Computed values

formula	symmetry	method	net moment [μB per atom]
(Se3S5)(Br2)2	Cm	r2SCAN+D4	0.00
ZrSnO3	C2/m, No. 12	GGA-PBE	0.00